Crystal; Symmetry; Case; Method; Remark; Result
underdense amorphous InGaZnO4 of density 4.75 g/cm³; -; "In atom (bonded to 5 O; 3.70 Å from the defect) at an O vacancy holding one H (charge +1; as H on metal; the missing O was bonded to 3 In; nearest metals In at 2.2 Å, In at 2.2 Å, In at 3.0 Å, Zn at 3.2 Å and In at 3.7 Å)"; HSE06 on r2SCAN geometries; "such values missed their lab check, which had only other elements; a learned potential made the glass"; ¹¹⁵In nuclear quadrupole coupling constant (C_Q) 276 MHz
gas-phase dissociative electron attachment e⁻ + Al(allyl) → Al⁻ + allyl; -; -; r2SCAN-D4//ωB97X-D3(BJ); not checked against measurements; reaction threshold energy from thermochemistry at 0 K 1.97 eV
MoOI* dissociation to MoO* + I* at the (111) surface of molybdenum; -; -; r2SCAN+rVV10//rev-vdW-DF2; this method puts whole depositions too far uphill; energy change of the surface reaction, each species adsorbed on its own -0.07 eV
*CH2C(C)C(CH3)CO + *O → *CHC(C)C(CH3)CO + *OH on Ru(10-15); -; -; RPBE//rev-vdW-DF2; not checked against measurements; energy change of the surface reaction, each species adsorbed on its own 0.26 eV
intermediate in the aqueous cleavage of the Si-Si bond of Si(BH3⁻)(SiH3)(OH)-SiH3 (a cluster model of silicon with boron) by water; -; "3 further explicit waters, in pure water, direct path with no adduct; at this point: with the bond broken and a new group on the center"; B3LYP-D4/C-PCM; -; r(Si–Si_leaving) 4.372 Å
amorphous Al2O3 on amorphous InGaZn4O7; -; "O atom (bonded to 2 Al at 1.80 to 1.88 Å and 1 Zn at 1.90 Å; 2.8 Å from the defect's centre; 0.1 Å into the amorphous InGaZn4O7 from the interface) at C on O's site with added H (charge +4; spin moment 1 μB; 1.6 Å into the amorphous InGaZn4O7 from the interface) in a stack"; PBEsol ΔSCF on HSE06 geometries; "atoms' shifts narrowly missed their lab check; one small model of the interface; the mean of any spin-split line; includes a wider rearrangement of the stack; a lower structure may be missing"; O 1s CLS vs. mean BE inside defect-free a-InGaZn4O7 0.80 eV
antipolar Pbca phase of HfO2 with La and Nb substituted on 12.5% and 12.5% of the cation sites, respectively; -; relaxed lattice parameters and positions (zero stress), one Hf24La4Nb4O64 SQS, no configurational averaging; LDA; not checked against measurements; energy relative to the polar orthorhombic Pca2_1 phase -6.5 meV per formula unit
Si(001)–Si4O5N2 interface; -; "Si dangling bond (backed by three Si, a model of the Pb1 centre) (charge 0; spin moment 1 μB; 1.1 Å into the Si from the interface; nearest its centre are Si at 0.0 Å, Si at 2.3 Å and Si at 2.3 Å) in a stack"; PBEsol on HSE06 geometries; "atoms' shifts narrowly missed their lab check; one small model of the interface"; "initial-state Si 2p BE with the defect minus that without it, for one atom 4.0 Å from the defect center 0.00 eV; initial-state O 1s BE with the defect minus that without it, for one atom 4.0 Å from the defect center 0.00 eV"
regular O atom near the interface of Al2O3 on cation-terminated In0.5Ga0.5As(001); -; 0.6 Å into the amorphous Al2O3 from interface 2, the lower cation-terminated (001) face of In0.5Ga0.5As against Al2O3, total charge +1, reaction: H in a bond of the channel → H on the interface's O; r2SCAN; "one path at one site in one model; the bonds that change differ from those named; not checked against measurements"; "forward energy barrier 0.60 eV; reverse barrier 1.16 eV; EFS − EIS -0.56 eV"
SiHI3* dissociation to SiI3* + H* over the Ru/Si-terminated CsCl-type RuSi(110) slab; -; -; harmonic transition-state theory on RPBE//rev-vdW-DF2; "the path may rise further; it probably has a faster way to split; only an estimate, as no saddle converged"; "log10 of the backward rate constant in site⁻¹ s⁻¹ at 300 °C and unit coverages -1.2; log10 of the reaction probability per gas-surface collision at 300 °C -8.5"
OH-terminated amorphous SiO2 (4.1 OH nm⁻²); -; "reaction O-H* + HfCl4 → O-HfCl3* + HCl at a full inhibitor layer of 2,2,6,6-tetramethyl-3,5-heptanedione (enol) (bound by Hthd + OH* → C11H19O2* + H2O; 1.4 per nm²), 10 Pa gas pressure, 1.45 nm² cell"; transition-state theory on ωB97M-V//r2SCAN+rVV10; "not checked against measurements; a higher saddle may lie on the way; an unconfirmed saddle; one patch of a glass that a learned potential made; the reference layer relaxed to a lower form; the slab has a lower form; with estimated vibrations"; "activation energy for reaction out of the adsorbed state from the Arrhenius equation at 250 °C 0.60 eV; log10 k_fwd (k_fwd in s⁻¹, adsorbed reactant) at 250 °C 7.4; log10(k_−1/s⁻¹) for the reverse step at 250 °C 11.2; log10 of the reactive sticking coefficient at 250 °C -0.3"
otherwise clean (10-10)-oriented GaN surface; -; "reaction Zn(C2H5)2(g) + NH2* → NH(ZnC2H5)* + C2H6(g) (exchange with a surface group; the two bonds swap partners) at a surface Ga atom, H adsorbed on a neighbouring N atom, 1.32 nm² slab cell"; RPBE//r2SCAN+rVV10; not checked against measurements; "E_ads of the unreacted molecule (negative = bound) 0.44 eV; net reaction energy including product desorption, from separated reactants to separated products -0.76 eV; reaction energy from separated reactants to adsorbed products, before desorption -0.55 eV; desorption energy of the gas-phase product -0.21 eV"
Y5Al3C4; P4/mbm, tetragonal; crystal structure from r2SCAN; r2SCAN + Boltzmann transport with a constant mean free path; not checked against measurements; "[ρ(B) − ρ(0)]/ρ(0) (orbital, B ⊥ J, mean of three axes, Bλ = 100 T nm) 1.4 %; [ρ(B) − ρ(0)]/ρ(0) (orbital, B ⊥ J, mean of three axes, Bλ = 1000 T nm) 39 %; orbital Δρ∥/ρ0 averaged over three axes at Bℓ = 100 T·nm 0.41 %; orbital Δρ∥/ρ0 averaged over three axes at Bℓ = 1000 T·nm 8.0 %"
one He atom on free-standing graphene with a Stone-Wales defect; -; -; transition-state theory on HSE06-D3(BJ) on r2SCAN+rVV10 geometries; "not checked against measurements; rough, by a factor of ten or more; no tunnelling"; "log10 of the through-sheet barrier-crossing rate (s⁻¹ per pore, from the gas phase at 1 bar, 25 °C) -88.3; log10 of the through-sheet barrier-crossing rate (s⁻¹ per pore, from the gas phase at 1 bar, 400 °C) -35.5"
zinc oxide; -; N_O-N_O associate, charge +2, C1 symmetry, local vibrational mode: the only one, mainly a stretch of N-N; r2SCAN; "its lab check passed, but had no case like this; the structure may be metastable in r2SCAN; the structure changed as it relaxed"; Δω_harm (¹⁴N → ¹⁵N at both defect N sites) -75.9 cm⁻¹
reaction AlH2(acac)* → AlH(acac)* + H* on Ni(111); -; acac: acetylacetonate; harmonic transition-state theory on optB88-vdW//rev-vdW-DF2; the same calculation in rev-vdW-DF2 missed its lab check on barriers; "log10 of the backward rate constant in site⁻¹ s⁻¹ at 300 °C and unit coverages 4.8; log10 of the reaction probability per gas-surface collision at 300 °C 0.0"
amorphous gallium-zinc oxide (1:1 Ga:Zn); -; O atom (bonded to 1 Ga and 3 Zn at 1.94 to 2.10 Å), non-defective cell, melt-quench realization 1; LAK on r2SCAN geometries; "such values missed their lab check; a learned potential made the glass"; C_Q (e²qQ/h) of ¹⁷O -4.76 MHz
clean Si0.25Ge0.75(001)-2×1; -; "band of the symmetric Si-Cl stretch of Cl bonded to Si (mixed with the Si-Si stretch of SiH bonded to two Cl and Si; one mode per cell) at the reacting site after the step SiH2Cl2(g) → SiHCl2* + H* (at the two atoms of one dimer (bare Si and bare Si)), 2.5 nm² cell"; r2SCAN+rVV10; the product may have lower forms; wave number (harmonic) 534 cm⁻¹
the reaction SiCl* + H* → HCl* + Si* on Si-terminated tetragonal MoSi2(112); -; -; r2SCAN+rVV10//rev-vdW-DF2; "not checked against measurements; the surface itself rearranges"; energy change of the surface reaction, each species adsorbed on its own 1.39 eV
amorphous indium-zinc oxide (1:1 In:Zn); -; "In atom (bonded to 5 O and 1 H; to 6 O without the defect; 2.33 Å from the defect) at an O vacancy holding two H (charge +2; as one H on metal and a hydroxyl; the missing O was bonded to 4 In; nearest metals In at 1.9 Å, In at 2.2 Å, In at 2.3 Å, In at 2.3 Å and Zn at 3.5 Å)"; LAK on r2SCAN geometries; "such values missed their lab check, which had only other elements; a learned potential made the glass; the sign means little, as η is near 1"; ¹¹⁵In nuclear quadrupole coupling constant (C_Q) 132 MHz
amorphous Si3N4 film surface with NH2 and NH site densities of 4.3 and 4.3 nm⁻², respectively; -; "HfCl4 adsorbed on a full inhibitor layer of methanesulfonic acid (bound by MeSO3H + NH2* → CH3SO3* + NH3; 3.4 per nm²), lateral cell area: 1.16 nm²"; HSE06-D3(BJ)//r2SCAN+rVV10; "not checked against measurements; one patch of a glass that a learned potential made; the slab has a lower form"; molecular E_ads, negative for exothermic adsorption -1.51 eV
gaseous Al(CH3)2F; -; 10 Pa in N2 carrier gas at 100 Pa; unimolecular rate theory on ωB97M-V//PBE0-D3(BJ); this method missed its lab check on main-group rates; "log10 of an upper bound on the summed rates of all one-step unimolecular decomposition channels in s⁻¹ at 100 °C -32.2; log10 of an upper bound on the summed rates of all one-step unimolecular decomposition channels in s⁻¹ at 200 °C -21.6; log10 of an upper bound on the summed rates of all one-step unimolecular decomposition channels in s⁻¹ at 300 °C -14.7; log10 of an upper bound on the summed rates of all one-step unimolecular decomposition channels in s⁻¹ at 400 °C -9.9; conservative (lower-bound) decomposition temperature, total one-step unimolecular rate of 0.01 s⁻¹ 670 °C"
smooth, clean B20-PtAl(110) surface, Al-terminated; -; terminated with the top layer 0.65 Å above the next (Al/Pt) layer, (1×1) surface cell; LAK + Boltzmann transport; "the same calculation in r2SCAN missed its lab check on pure metals; leaves out conduction by topological surface states"; "complement of the specularity parameter, 1 - p (0 for specular scattering) 0.320; current-direction-averaged slope of film resistivity versus inverse thickness per surface, thick-film limit 22.82 μΩ cm nm; excess resistivity × film thickness per surface, thick-film limit, for current flow along [001] 19.43 μΩ cm nm; excess resistivity × film thickness per surface, thick-film limit, for current flow along [1-10] 26.21 μΩ cm nm; complement of the specularity parameter, 1 - p, before structural relaxation (0 for specular scattering) 0.318; fully diffuse value of one surface's contribution to (ρ − ρ0)d in a thick film 71.34 μΩ cm nm"
Cu(111) (clean surface); -; ordered monolayer of the alkyne C8H6 (R-C≡CH → RCC* + ½ H2, R = phenyl), 3.64 molecules/nm², 1 per cell; rev-vdW-DF2; this kind of calculation missed its lab check; height of the monolayer's topmost atom above that of the uncoated surface, excluding hydrogen atoms 5.6 Å